Simulation summary

* intermetallic TaNi (Cmcm): HSE12s density of electronic states g(E) within roughly 0.2 eV on either side of the Fermi level 0.561 states/eV per atom, Fermi-surface average of v$_F$ 3.253 10⁵ m/s
* LaNi$_2$PO (Cmcm): HSE06 E$_f$ -1.52 eV/atom